According to harmonic transition-state theory on optB88-vdW//rev-vdW-DF2, the N₂O* → N₂* + O* step on ruthenium(0001) carrying 3.1 preadsorbed N,N'-dimethylacetamidinate (Me-amd) ligands per nm² (1.59 nm² cell, Me-amd: N,N'-dimethylacetamidinate) (remark: the same calculation in rev-vdW-DF2 missed its lab check on clean surfaces' barriers; the saddle has no imaginary mode on a rigid slab; the saddle is mainly another motion than the bond's breaking) has a log10 of the forward rate constant in s⁻¹ (200 °C) of 11.5, a log10 of the forward rate constant in s⁻¹ (300 °C) of 11.7, a log10 of the forward rate constant in s⁻¹ (400 °C) of 11.9, a log10 of the backward rate constant in s⁻¹ (300 °C, per site at unit coverages) of -14.3 and a log10 of the reaction probability per collision from the gas (300 °C, if the layer doesn't block it) of 0.0.
At the harmonic transition-state theory on RPBE//rev-vdW-DF2 level, the formation of OOH* and H* from H₂O₂* on the Ir(111) slab with EtCp preadsorbed at a surface density of 1.9 nm⁻² (lateral cell area: 1.61 nm²) (remark: the reactant is unbound in this method, so this means little) shows a log10 of the forward rate constant in s⁻¹ (200 °C) of 9.0, a log10 of the forward rate constant in s⁻¹ (300 °C) of 9.6 and a log10 of the forward rate constant in s⁻¹ (400 °C) of 10.1.
At the harmonic transition-state theory on RPBE//rev-vdW-DF2 level, the reaction Rh(CH2CHCHCH2)(Cp)* → Rh(cyclo[CCHCHCHCH])(CH2CHCHCH2)* + H* on Rh(111) precovered with 12.7 H per nm² (lateral cell area: 1.57 nm²) (remark: an adsorbate's ring lies on the surface, and has nearly left its metal; an adsorbed state may be short-lived; the barrier may be too high, as the path starts above the reactants' lowest state; may be too fast, as any rise to the separated fragments isn't counted; the reactant is unbound in this method, so this means little) shows a log10 of the forward rate constant in s⁻¹ (200 °C) of 5.5, a log10 of the forward rate constant in s⁻¹ (300 °C) of 7.1 and a log10 of the forward rate constant in s⁻¹ (400 °C) of 8.3.
At the harmonic transition-state theory on rev-vdW-DF2 level, the reaction AlH2(acac)* → AlH(acac)* + H* on Mo(110) (acac: acetylacetonate) (remark: this method missed its lab check on barriers) shows a log10 of the forward rate constant in s⁻¹ (200 °C) of 12.9, a log10 of the forward rate constant in s⁻¹ (300 °C) of 13.0, a log10 of the forward rate constant in s⁻¹ (400 °C) of 13.1, a log10 of the backward rate constant in s⁻¹ (300 °C, per site at unit coverages) of 10.3 and a log10 of the reaction probability per collision from the gas (300 °C) of 0.0.
According to harmonic transition-state theory on RPBE//rev-vdW-DF2, Hf(NH)Br(ad) → Hf(HBr)N(ad) on HfN(100) (Hf/N-terminated) (remark: the path's real top is probably higher; only an estimate, as no saddle converged) has a log10 of the forward rate constant in s⁻¹ (200 °C) of -18.9, a log10 of the forward rate constant in s⁻¹ (300 °C) of -13.2, a log10 of the forward rate constant in s⁻¹ (400 °C) of -9.2 and a log10 of the backward rate constant in s⁻¹ (300 °C) of 12.8.
According to harmonic transition-state theory on r2SCAN+rVV10//rev-vdW-DF2, the surface reaction Si₃H₈* → SiH₃SiH₂SiH₂* + H* on silicon-terminated NbSi₂(10-12) precovered with 7.8 CH₃O/nm² (lateral cell area: 1.53 nm²) (remark: the same calculation in rev-vdW-DF2 missed its lab check on clean surfaces' barriers; the surface itself rearranges; an adsorbed state may be short-lived; it may split as it lands; the barrier may be too high, as the path starts above the reactants' lowest state; the layer rearranges into a higher form than its reference, and a lower one may exist) has a log10 of the forward rate constant in s⁻¹ (200 °C) of -8.8, a log10 of the forward rate constant in s⁻¹ (300 °C) of -5.4 and a log10 of the forward rate constant in s⁻¹ (400 °C) of -3.0.
According to harmonic transition-state theory on r2SCAN+rVV10//rev-vdW-DF2, the reaction CoCp(CO)2* → Co(CO)2* + (Cp)* on Si-terminated CoSi2(111) precovered with 6.1 Co per nm² (lateral cell area: 1.49 nm²) (remark: the same calculation in rev-vdW-DF2 missed its lab check on clean surfaces' barriers; may include the slab's own magnetism; an adsorbed state may be short-lived; it may split as it lands; may be too fast, as any rise to the separated fragments isn't counted; DFT didn't follow the whole path) has a log10 of the forward rate constant in s⁻¹ (200 °C) of 10.5, a log10 of the forward rate constant in s⁻¹ (300 °C) of 11.1 and a log10 of the forward rate constant in s⁻¹ (400 °C) of 11.5.
At the harmonic transition-state theory on rev-vdW-DF2 level, the reaction CHNH2* → NH2* + CH* on Al/Cu-terminated θ-CuAl2(101) (remark: this method missed its lab check on barriers) shows a log10 of the forward rate constant in s⁻¹ (200 °C) of 3.2, a log10 of the forward rate constant in s⁻¹ (300 °C) of 5.0, a log10 of the forward rate constant in s⁻¹ (400 °C) of 6.4 and a log10 of the backward rate constant in s⁻¹ (300 °C, per site at unit coverages) of -1.7.
According to harmonic transition-state theory on optB88-vdW//rev-vdW-DF2, the reaction HI* → H* + I* on Ni-terminated δ-Ni2Si(100) (axes b < a < c) precovered with 6.7 I per nm² (lateral cell area: 1.05 nm²) (remark: the same calculation in rev-vdW-DF2 missed its lab check on clean surfaces' barriers; the barrier may be too high, as the path starts above the reactants' lowest state; the saddle is mainly another motion than the bond's breaking) has a log10 of the forward rate constant in s⁻¹ (200 °C) of 9.1, a log10 of the forward rate constant in s⁻¹ (300 °C) of 9.7, a log10 of the forward rate constant in s⁻¹ (400 °C) of 10.2 and a log10 of the backward rate constant in s⁻¹ (300 °C, per site at unit coverages) of 5.6.
At the harmonic transition-state theory on RPBE//rev-vdW-DF2 level, Al(C₂H₅)₃(ads) → Al(C₂H₅)₂(ads) + C₂H₅(ads) on the Al-terminated (110) surface of Al₃Ta at a N(CH₃)₂ precoverage of 2.9 nm⁻² (lateral cell area: 1.4 nm²) (remark: it may split as it lands; the layer rearranges into a higher form than its reference, and a lower one may exist; may be too fast, as any rise to the separated fragments isn't counted; the reactant is unbound in this method, so this means little) shows a log10 of the forward rate constant in s⁻¹ (200 °C) of -3.9, a log10 of the forward rate constant in s⁻¹ (300 °C) of -1.5 and a log10 of the forward rate constant in s⁻¹ (400 °C) of 0.3.
According to harmonic transition-state theory on optB88-vdW//rev-vdW-DF2, CH₃O* → CH₃* + O* on the Al-terminated Ni₂Al₃(10-11) surface (remark: the same calculation in rev-vdW-DF2 missed its lab check on barriers) has a log10 of the forward rate constant in s⁻¹ (200 °C) of -1.8, a log10 of the forward rate constant in s⁻¹ (300 °C) of 1.0, a log10 of the forward rate constant in s⁻¹ (400 °C) of 3.0 and a log10 of the backward rate constant in s⁻¹ (300 °C, per site at unit coverages) of -14.3.
At the harmonic transition-state theory on r2SCAN+rVV10//rev-vdW-DF2 level, CH₂C(O)CHC(CH)O(ads) → CH₂CCHC(CH)O(ads) + O(ads) on RuAl(110) with mixed Al/Ru termination (remark: the same calculation in rev-vdW-DF2 missed its lab check on barriers; the slab's lower magnetic state isn't used) shows a log10 of the forward rate constant in s⁻¹ (200 °C) of 5.2, a log10 of the forward rate constant in s⁻¹ (300 °C) of 6.5, a log10 of the forward rate constant in s⁻¹ (400 °C) of 7.5 and a log10 of the backward rate constant in s⁻¹ (300 °C, per site at unit coverages) of 2.3.
At the harmonic transition-state theory on r2SCAN+rVV10//rev-vdW-DF2 level, the reaction MoO₂Br₂* + SiI₃* → MoO₂Br* + SiBrI₃* on Si-terminated hexagonal MoSi₂(10-11) (remark: the same calculation in rev-vdW-DF2 missed its lab check on barriers; the surface itself rearranges; an adsorbate has partly split; close to its periodic image, so may depend on the cell's size; further bonds break past the saddle) shows a log10 of the forward rate constant in s⁻¹ (200 °C, per site at unit coverages) of -2.6, a log10 of the forward rate constant in s⁻¹ (300 °C, per site at unit coverages) of 0.0 and a log10 of the forward rate constant in s⁻¹ (400 °C, per site at unit coverages) of 1.8.
According to harmonic transition-state theory on rev-vdW-DF2, SiH₂I₂* → SiH₂I* + I* on NiSi(111), Ni/Si termination, 1.9 OCH(CH3)CH2NMe2 per nm² precoverage (1.54 nm² cell, dmap: 1-dimethylamino-2-propoxide) (remark: this method missed its lab check on clean surfaces' barriers; the layer has a lower arrangement that the search missed) has a log10 of the forward rate constant in s⁻¹ (200 °C) of 10.2, a log10 of the forward rate constant in s⁻¹ (300 °C) of 10.6, a log10 of the forward rate constant in s⁻¹ (400 °C) of 10.8, a log10 of the backward rate constant in s⁻¹ (300 °C, per site at unit coverages) of -2.0 and a log10 of the reaction probability per collision from the gas (300 °C, if the layer doesn't block it) of 0.0.
According to harmonic transition-state theory on optB88-vdW//rev-vdW-DF2, CH₃OH* → CH₃O* + H*, Al/Cu-terminated η2-CuAl(001), axes b < c < a (remark: the same calculation in rev-vdW-DF2 missed its lab check on barriers) has a log10 of the forward rate constant in s⁻¹ (200 °C) of 10.5, a log10 of the forward rate constant in s⁻¹ (300 °C) of 10.9, a log10 of the forward rate constant in s⁻¹ (400 °C) of 11.1, a log10 of the backward rate constant in s⁻¹ (300 °C, per site at unit coverages) of 1.6 and a log10 of the reaction probability per collision from the gas (300 °C) of 0.0.